First-principles data

crystal & space group & case & method & remark & result \\
\hline
bare Ge(100), with buckled dimers (p(2×2)) & - & C atom (bonded to H and 2 C, and to Ge of the surface) of intact adsorbed Pt(MeCp)Me3, coverage 0.78 per nm² & r2SCAN ΔSCF on r2SCAN+rVV10 geometries & not checked against measurements; partly dissociated, with a bond stretched by over 18%; at best metastable, as a reacted form is lower & core-level C 1s binding-energy shift (relative to C bonded to H, 2 C and Pt in gaseous Pt(MeCp)Me3, 1.41, 1.43 and 2.33 Å from its heavy neighbours) -1.04 eV; initial-state part of the C 1s shift (relative to C bonded to H, 2 C and Pt in gaseous Pt(MeCp)Me3, 1.41, 1.43 and 2.33 Å from its heavy neighbours) 0.64 eV; final-state (screening) part of the C 1s shift (relative to C bonded to H, 2 C and Pt in gaseous Pt(MeCp)Me3, 1.41, 1.43 and 2.33 Å from its heavy neighbours) -1.68 eV \\
clean monoclinic HfO2(001) surface & - & C atom (bonded to H and 2 C; one of 3 alike) of intact adsorbed pyridine, at a coverage of 0.95/nm² & PBEsol ΔSCF on r2SCAN+rVV10 geometries & not checked against measurements; the surface is metastable, as it has a lower form; a bond of the surface opens & shift in C 1s binding energy relative to C with H and 2 C neighbours in gas-phase pyridine, averaged over 3 such atoms 0.28 eV \\
hydroxylated wurtzite ZnO(0001), with 5.6 bridging OH per nm² & - & C atom (bonded to H, O and 2 C) of intact adsorbed iPrOH, coverage 0.92 per nm² & HSE06 ΔSCF on r2SCAN+rVV10 geometries & not checked against measurements; the slab has an unscreened polarization field; at best metastable, as a reacted form is lower; a bond of the surface opens & C 1s core-level shift (CLS) vs. C bonded to H, O and 2 C in gas-phase iPrOH -2.13 eV \\
adsorbate-free Rh (111) facet & - & C atom (bonded to H, 2 C and Co, and to Rh of the surface) of intact adsorbed CoCp2, at a coverage of 1.01/nm² & PBEsol ΔSCF on r2SCAN+rVV10 geometries & not checked against measurements; partly dissociated, with a bond stretched by over 18%; includes a rearrangement of the slab & work-function-corrected C 1s binding energy shift vs. C with 4 bonded H neighbours in CH4 vapour (Φ of the adsorbate-free surface added) -1.07 eV \\
Ru(0001), with a quarter layer of O in hcp hollows (2×2) & - & C atom (bonded to 2 H, N and C; one of 2 alike) of intact adsorbed SiH3(NEt2), coverage 0.99 per nm² & PBEsol ΔSCF on r2SCAN+rVV10 geometries & not checked against measurements; at best metastable, as a reacted form is lower; the hole is probably overscreened in this small cell & core-level C 1s binding-energy shift (relative to C bonded to 2 H, N and C in gaseous SiH3(NEt2), after adding the adsorbate-free surface's work function) -0.51 eV \\
(101) face of alpha-cristobalite SiO2 carrying 4.9 hydroxyls per square nanometre as single silanols & - & C atom (bonded to 3 H and C; one of 2 alike) of intact adsorbed InMe2(OiPr), at a coverage of 0.61/nm² & HSE06 ΔSCF on r2SCAN+rVV10 geometries & not checked against measurements; at best metastable, as a reacted form is lower & core-level C 1s binding-energy shift (relative to C bonded to 3 H and C in gaseous InMe2(OiPr), a mean over 2 such atoms) 0.15 eV \\
NH2/NH-terminated β-Si3N4(0001) with 6.0 NH2 nm⁻² and 6.0 NH nm⁻² & - & C atom (in C6H18N3Ti; bonded to 3 H and N; one of 6 alike) of the adsorbed product of the step N-H* + Ti(NMe2)4 → N-Ti(NMe2)3* + HNMe2, at a coverage of 0.67/nm² & HSE06 ΔSCF on r2SCAN+rVV10 geometries & not checked against measurements; the product may have lower forms & core-level C 1s binding-energy shift relative to C bonded to 3 H and N in gaseous Ti(NMe2)4, a mean over 8 such atoms -0.90 eV \\
adsorbate-free W (110) facet & - & C atom (bonded to 2 H and 2 C, and to W of the surface) of intact adsorbed tricarbonyl(1,3-cyclohexadiene)ruthenium, at a coverage of 0.88/nm² & r2SCAN ΔSCF on r2SCAN+rVV10 geometries & not checked against measurements; partly dissociated, with a bond stretched by over 18% & core-level C 1s binding-energy shift (relative to C bonded to 2 H and 2 C in gaseous Ru(chd)(CO)3, after adding the adsorbate-free surface's work function) -0.62 eV; initial-state part of the C 1s shift (relative to C bonded to 2 H and 2 C in gaseous Ru(chd)(CO)3, after adding the adsorbate-free surface's work function) 1.95 eV; final-state (screening) part of the C 1s shift (relative to C bonded to 2 H and 2 C in gaseous Ru(chd)(CO)3, after adding the adsorbate-free surface's work function) -2.57 eV \\
C & Fd-3m & B on C's site next to Be on C's site, charge -1, atom: C with 3 C at 1.50 to 1.54 Å and 1 Be at 1.60 Å, 1.6 Å from the defect & r2SCAN ΔSCF & such values missed their lab check; one k-point can split like atoms by about 0.3 eV & C 1s binding energy shift with respect to the pristine bulk -2.95 eV; C 1s initial-state CLS vs. defect-free bulk -2.93 eV; final-state contribution to the C 1s core-level shift relative to the perfect crystal -0.02 eV \\
Si(100)-(2×1), with one H on each dimer atom & - & C atom (in C7H9Mn; bonded to 2 H and 2 C) of the adsorbed product of the step Si-H* + Mn(EtCp)2 → Si-Mn(EtCp)* + EtCpH, coverage 0.85 per nm² & PBEsol ΔSCF on r2SCAN+rVV10 geometries & not checked against measurements; the free molecule's spin state is unsure; the product may have lower forms & ΔBE(C 1s) vs. gas-phase CH4 (reference C bonded to 4 H) -0.82 eV \\
MgO(100) (clean surface) & - & C atom (in C5H7O2; bonded to 3 H and C; one of 2 alike) of reacted acetylacetone (enol) (split into C5H7O2 (on Mg) and H (on O)), at a coverage of 0.71/nm² & PBEsol ΔSCF on r2SCAN+rVV10 geometries & not checked against measurements; other products may be lower & C 1s chemical shift relative to C bonded to 3 H and C in gas-phase Hacac, mean of 2 such atoms -1.53 eV \\
adsorbate-free Pt (111) facet & - & C atom (in CH3; bonded to 3 H, and to Pt of the surface) of the adsorbed product of the step OMe* → O* + CH3* (earlier: OMe is adsorbed alone), at a coverage of 0.94/nm² & PBEsol ΔSCF on r2SCAN+rVV10 geometries & not checked against measurements; the program warned about the relaxation's electronic state; the product may have lower forms & core-level C 1s binding-energy shift (relative to C bonded to 3 H and O in gaseous MeOH, after adding the adsorbate-free surface's work function) -3.59 eV \\